Simulation summary

formula, symmetry, system, functional, "nearest-neighbor distance of Tl in bulk, q = -1 [Å]", "Lowdin charge of Tl, bulk defect in charge state -1 [e]"
cubic Si, "Fd3̄m, cubic", "Tl substituting for Si at the interstitial-type Frank partial, Burgers vector 1/3⟨111⟩, line along ⟨110⟩, fault plane (111), core structure: 5/7 ring, with every atom fourfold, one defect per 15.4 Å of line", r²SCAN, 2.53, -0.22